Calculations on AlB2As3 (I-4m2) with r2SCAN yield a volume of 17 Å³/atom.
With r2SCAN, we obtain for AgCu7La2Si4 (Cm, no. 8) a volume of 16 Å³/atom.
Calculations on a selenium substitutional on tellurium (Se_Te) in RbCsTe (P4/nmm, no. 129) (substituted fraction x = 1/8) with r2SCAN yield a lattice constant a of 6.142 Å, a lattice constant c of 8.702 Å, a mean distance from the doped site to its 8 nearest neighbours of 3.657 Å and a change in volume per atom of -2.131 %.
With PBEsol, we obtain for InNb8(100) (I4/mmm, no. 139) (19.7 Å thick) a surface energy of 2.7 J/m2.